Computed values

Q: What does HSE12 give for V_O (q = 0) in cubic YCu7O12 (yttrium copper oxide) (Im-3, cubic) (40-site supercell) (remark: doubtful: the cells may be in different spin or electronic states, so their differences needn't come from the stated change)?
A: The density of states N(E) averaged over approximately EF ± 0.4 eV is 0.150 states/eV per atom.

Q: What does PBEsol give for a neutral Sr vacancy in Sr2PtNiO6 (R-3) (40-atom cell)?
A: The density of states N(E) averaged over approximately EF ± 0.4 eV is 0.718 states/eV per atom.

Q: What does r2SCAN give for V_Sr (q = 0) (8-fold site) in tetragonal Sr5Si2As (I4/mcm, tetragonal) (32-site supercell)?
A: The density of states N(E) averaged over approximately EF ± 0.4 eV is 0.402 states/eV per atom.

Q: What does HISS give for Al_Cu (q = 0) in orthorhombic intermetallic Ru2PtCuAl2 (Cmmm, orthorhombic) (24-site supercell)?
A: The density of states N(E) averaged over approximately EF ± 0.4 eV is 0.361 states/eV per atom.

Task: estimate the optB88-vdW result for a neutral Pt vacancy (next to 4 Nb and 8 Pt) in NbPt5Pd2 (I4/mmm) (32-atom cell).
Answer: density of states N(E) averaged over approximately EF ± 0.4 eV 0.785 states/eV per atom

Task: estimate the r2SCAN-L result for Ga_In (next to 4 In and 8 Ti) in orthorhombic intermetallic Ti5In3 (Cmmm, orthorhombic) (site fraction 1/12).
Answer: density of states N(E) averaged over approximately EF ± 0.4 eV 1.201 states/eV per atom

Task: estimate the PBEsol result for a neutral B interstitial in Zn2Al3 (P-3m1) (35-atom cell).
Answer: density of states N(E) averaged over approximately EF ± 0.4 eV 0.330 states/eV per atom

Task: estimate the WC result for Zr_Ca in tetragonal CaMgNiGe2 (calcium magnesium nickel germanide) (I-4m2, tetragonal) (site fraction 1/5).
Answer: density of states N(E) averaged over approximately EF ± 0.4 eV 0.356 states/eV per atom

Q: What does LDA give for rhombohedral Ge3Si (R-3, rhombohedral)?
A: The density of states N(E) averaged over approximately EF ± 0.4 eV is 0.190 states/eV per atom.

Task: estimate the HSE12s result for Pt_Ir in tetragonal intermetallic W2Ru5Ir (I4/mmm, tetragonal) (site fraction 1/4).
Answer: density of states N(E) averaged over approximately EF ± 0.4 eV 0.584 states/eV per atom

Task: estimate the PBEsol result for monoclinic intermetallic Pt3Ag (C2/m, monoclinic) (remark: doubtful: it relaxed to a cell whose proportions differ from the given one's by over 8%).
Answer: density of states N(E) averaged over approximately EF ± 0.4 eV 1.095 states/eV per atom

Q: What does PBEsol give for hexagonal intermetallic CrPd3Cu3 (P63/m, hexagonal) (remark: not the ground state)?
A: The density of states N(E) averaged over approximately EF ± 0.4 eV is 0.828 states/eV per atom, the spin polarization around the Fermi energy is 48.07 %, the arithmetic mean of the Voigt and Reuss shear moduli is 54.99 GPa, the E_Hill is 149.1 GPa, the C11 is 267.4 GPa and the C12 is 150.5 GPa.